DFT results

optB88-vdW on rev-vdW-DF2 geometries run on bare Cu(111), ordered monolayer of the thiol C12H23F3S (R-SH → RS* + ½ H2, R = 12,12,12-trifluorododecyl), 3.64 molecules per nm², 1 per cell (remark: not checked against measurements; noisy by about 0.05 eV) finished: bare-substrate work function = 5.08 eV
optB88-vdW on rev-vdW-DF2 geometries run on bare W(110), ordered monolayer of the phosphonic acid C12H11O3P (R-PO(OH)2 → RPO3H* + ½ H2, R = biphenyl-4-yl), 3.54 molecules per nm², 1 per cell (remark: not checked against measurements; noisy by about 0.05 eV) finished: bare-substrate work function = 5.06 eV
optB88-vdW on rev-vdW-DF2 geometries run on bare Au(111), ordered monolayer of the thiol C2H6S (R-SH → RS* + ½ H2, R = ethyl), 4.58 molecules per nm², 1 per cell (remark: not checked against measurements; noisy by about 0.05 eV; without the herringbone reconstruction) finished: bare-substrate work function = 5.46 eV
optB88-vdW on rev-vdW-DF2 geometries run on pristine Mo(110), ordered monolayer of the alkyne C14H26 (R-C≡CH → RCC* + ½ H2, R = dodecyl), 4.77 molecules per nm², 1 per cell (remark: not checked against measurements; noisy by about 0.05 eV) finished: bare-substrate work function = 4.85 eV